Simulation summary

Compound & System & Method & Remark & Result \\
\hline
amorphous GaZnO_x (Ga/Zn = 1/5) & Ga atom (neighbours O at 1.83, 1.83, 1.89 and 1.90 Å; nearest metal Ga at 3.15 Å; 4.43 Å from the defect) at an O vacancy holding one H (charge 0; as H on metal; the missing O was bonded to 2 Ga and 1 Zn; nearest metals Ga at 1.8 Å, Ga at 1.8 Å, Zn at 1.9 Å, Zn at 3.3 Å and Zn at 3.4 Å) & r2SCAN & a learned potential made the glass; it may ionize in a larger cell; this form is never the stable one in HSE06 & s-like net spin within the atom's PAW radius 0.003 electrons; p-projected spin density integrated over the atomic PAW sphere 0.001 electrons; n$_{d}$↑ − n$_{d}$↓ in the atom's PAW sphere 0.000 electrons \\
amorphous InZnO_x (In/Zn = 1/5) & O atom (neighbours Zn at 1.87 Å (which has 3 O), Zn at 1.95 Å (3 O), Zn at 1.98 Å (4 O); 3.16 Å from the defect) at an O vacancy with one H 2.0 Å away (charge 0; as H on metal; the missing O was bonded to 4 Zn; the metals nearest to the vacant site are Zn at 1.9 Å, Zn at 1.9 Å, Zn at 2.3 Å, Zn at 2.4 Å and Zn at 3.4 Å) & HSE06 on r²SCAN geometries & a learned potential made the glass; it may ionize in a larger cell; this form is never the stable one in HSE06 & s-like net spin within the atom's PAW radius 0.008 electrons; p-projected spin density integrated over the atomic PAW sphere 0.056 electrons \\